Computed values

According to PET-OMat-S (machine-learned potential), FeCo2Ga3 [P4/mmm] has a formation energy of -0.20 eV atom⁻¹.
At the DFT-LDA level, Sn2VS3Te3 [P3m1] shows a computed energy gap of 0.00 eV.